Simulation summary

According to RPBE ΔSCF on r²SCAN+rVV10 geometries, a Cl atom (bonded to Ta, and to 2 Rh of the surface; one of 2 alike) of intact adsorbed TaCl5 on clean (111) surface of rhodium (coverage 1.01 × 10¹⁴ cm⁻²) (remark: not checked against measurements) has a core-level Cl 2p3/2 binding-energy shift (relative to Cl bonded to Ta in gaseous TaCl5, 2.32 Å from its heavy neighbour, after adding the adsorbate-free surface's work function) of -1.72 eV.
At the r²SCAN with a full core hole level, an O atom (of a hydroxyl; neighbours Zn at 2.01 Å (which has 4 O), In at 2.29 Å (6 O), In at 2.40 Å (5 O); H at 0.993 Å; 0.99 Å from the defect) at interstitial H (charge +1; as a hydroxyl; nearest metals Zn at 2.3 Å, Zn at 2.3 Å, In at 2.6 Å, Ga at 2.8 Å and In at 3.0 Å) in amorphous In-Ga-Zn-O (In:Ga:Zn = 2:1:1) (remark: such values missed their lab check; a learned potential made the glass) shows a shift of the onset of the O K-edge absorption (relative to the same atom without the defect) of 1.69 eV and a shift of the centroid of the O K-edge absorption (relative to the same atom without the defect) of 1.25 eV.
According to r²SCAN+rVV10 on rescaled r²SCAN geometries, the I–vacancy complex in iridium (Fm-3m, cubic) (remark: not checked against measurements; the small cell strains the interstitial, raising its energy) has a log10 of the vacancies per host atom needed to trap half of the I (100 °C) of -135.2, a log10 of the vacancies per host atom needed to trap half of the I (400 °C) of -75.5 and a log10 of the vacancies per host atom needed to trap half of the I (800 °C) of -47.9.
At the a collision-limit estimate on PBE0-D3(BJ) level, the gas-phase reaction Ge(NMe2)3(OH) → Ge(NMe2)2(OH) + NMe2 (remark: not checked against measurements) shows a log10 of an upper bound on the high-pressure rate constant in s⁻¹ (200 °C) of -11.3, a log10 of an upper bound on the high-pressure rate constant in s⁻¹ (300 °C) of -5.7 and a log10 of an upper bound on the high-pressure rate constant in s⁻¹ (400 °C) of -1.9.
According to DD-r²SCAN, a vacancy of Si in zinc-blende SiGe (F-43m) (an ordered alloy, net spin 1 μB at charge +1 and 0 μB at charge 0) (remark: the spin is unsure; a lower electronic state was found; from an extrapolated curve; such values missed their lab check) has a relaxation energy (charge +1, from the geometry of charge 0) of 0.19 eV and a Huang Rhys factor (charge +1, from the geometry of charge 0) of 23.
According to PBE0-D3(BJ)//ωB97X-D3(BJ), the gas-phase ion-pair formation e⁻ + SiEtCl3 → SiCl3⁻ + C2H5⁺ + e⁻ (remark: not checked against measurements) has a thermochemical threshold energy at 0 K of 9.07 eV.
According to DFT-HSE06, interstitial O near the interface of amorphous HfO2 on amorphous InGaZn4O7 (1.9 Å into the amorphous HfO2 from interface 1, bonded to 2 Hf + 1 O at charge +2, bonded to 4 Hf at charge -2) (remark: one site in one model; this method missed its lab check) has an isotropic O-17 hyperfine coupling of the atom with the most spin (charge state +1) of -48.2 MHz.
At the DD-PBE0 level, H interstitial in an amorphous In-Ga mixed oxide (In:Ga = 3:1 by moles of metal) (180-atom supercell, sample 2, EF at the CBM, referenced to ½H₂) (remark: a learned potential made the glass; not checked against measurements) shows a formation energy at the most stable site (charge +1) of -1.08 eV, a formation energy at the most stable site (charge -1, counting only the hydride at -1) of 0.59 eV and a formation energy at the most stable site (charge -1, as a hydroxyl beside two trapped electrons) of 0.00 eV.
According to transition-state theory on rev-vdW-DF2//r²SCAN+rVV10, RuO4 adsorbed on amorphous SiO2 with 4.1 OH per nm² (1.45 nm² cell, gas at 10 Pa) (remark: not checked against measurements; one patch of a glass that a learned potential made; the slab has a lower form) has a log10 of the equilibrium fractional coverage by the intact molecule, ignoring reactions (250 °C) of -7.3.
At the harmonic transition-state theory on r²SCAN+rVV10//rev-vdW-DF2 level, the reaction Al(N(CH3)2)3F* → Al(N(CH3)2)2F* + N(CH3)2* on Al-terminated γ-TiAl(110) (remark: the same calculation in rev-vdW-DF2 missed its lab check on barriers; the slab's lower magnetic state isn't used) shows a log10 of the forward rate constant in s⁻¹ (200 °C) of 7.6, a log10 of the forward rate constant in s⁻¹ (300 °C) of 8.6, a log10 of the forward rate constant in s⁻¹ (400 °C) of 9.3 and a log10 of the backward rate constant in s⁻¹ (300 °C, per site at unit coverages) of 1.9.
At the r²SCAN on HSE06 geometries level, a defect pair of an In vacancy and an O vacancy in indium gallium zinc oxide (P2/m, monoclinic) (Ga and Zn ordered in rows, charge 0, spin 1/2, on the In site with 6 O at a mean 2.19 Å and the O site with 3 In and 1 Zn at a mean 2.12 Å, about Cs symmetry, nucleus: In with 6 O at 2.09 to 2.26 Å, 2.22 Å from the atom with the most spin, mean of 2 alike) (remark: the isotropic part lacks core polarization) shows an isotropic ¹¹⁵In hyperfine coupling a of -81.7 MHz and an axial ¹¹⁵In hyperfine coupling b (A∥ = a + 2b) of -2.44 MHz.
According to DFT-r2SCAN, cation-codoped polar orthorhombic HfO₂ containing In (6.25% of cation sites) and Ta (6.25% of cation sites) (cell relaxed to zero stress, single Hf₂₈In₂Ta₂O₆₄ SQS, all units switched together via the tetragonal structure) (remark: the same calculation in r2SCAN+rVV10 missed its lab check; real films switch at far lower fields) has an intrinsic coercive field from the path's steepest slope (forward) of 17.2 MV/cm and an intrinsic coercive field from the path's steepest slope (backward) of 17.4 MV/cm.
At the transition-state theory on optB88-vdW//r²SCAN+rVV10 level, the reaction O-H* + HfCl4 → O-HfCl3* + HCl on OH-terminated amorphous Al₂O₃ (7.2 OH nm⁻²) (10 Pa gas pressure, 1.11 nm² cell) (remark: r2SCAN+rVV10 missed its lab check on sticking probabilities; includes a surface proton's move; one patch of a glass that a learned potential made; other bonds change too; the saddle may be that of another motion; the slab has a lower form) shows a log10 of the net rate per site in s⁻¹, ignoring competing reactions (150 °C) of 4.0, a log10 of the net rate per site in s⁻¹, ignoring competing reactions (250 °C) of 4.1, a log10 of the net rate per site in s⁻¹, ignoring competing reactions (350 °C) of 4.1 and a log10 of the net rate per site in s⁻¹, ignoring competing reactions (450 °C) of 4.0.
According to HSE06 on r²SCAN geometries, a Ga atom (neighbours O at 1.88, 1.90 and 1.90 Å; H at 2.13 Å; nearest metal Zn at 2.72 Å; 1.7 Å from the defect) with the most spin in its sphere at an O vacancy holding one H (charge 0; as H on metal; the missing O was bonded to 1 Ga and 2 Zn; nearest metals Ga at 1.7 Å, Zn at 1.8 Å, Zn at 2.2 Å, Zn at 2.6 Å and Ga at 3.2 Å) in amorphous In-Ga-Zn oxide (In:Ga:Zn = 1:3:6) (remark: a learned potential made the glass; this form is never the stable one in HSE06) has a net s spin on the atom (in its PAW sphere) of 0.122 electrons, a net p spin on the atom (in its PAW sphere) of 0.107 electrons and a net d spin on the atom (in its PAW sphere) of 0.005 electrons.
According to HSE06 (partly with r²SCAN force constants) + T-matrix and Boltzmann transport, a Zr-on-Al substitution in wurtzite aluminium nitride (P6₃mc, hexagonal) (q = +1, n_def = 1 × 10²⁰ cm⁻³, no scattering by free carriers) (remark: the same calculation in r2SCAN missed its lab check on dopants that give free carriers; the defect's scattering is probably a little low) has a lattice thermal conductivity at 300 K (perpendicular to c) of 141 W/(m K) and a lattice thermal conductivity at 300 K (along c) of 138 W/(m K).
At the transition-state theory on rev-vdW-DF2//r²SCAN+rVV10 level, the reaction Si-H* + Ru(EtCp)(dmpd) → Si-Ru(EtCp)* + Hdmpd (Ru(EtCp)(dmpd) = (2,4-dimethylpentadienyl)(ethylcyclopentadienyl)ruthenium) on H-terminated Si(100)-(2×1), one H per surface dimer atom (10 Pa gas pressure, 1.18 nm² cell) (remark: not checked against measurements) shows a Arrhenius activation energy of desorption of the gaseous product (250 °C) of 1.52 eV and a log10 of the rate constant of desorption of the gaseous product in s⁻¹ (250 °C) of 5.2.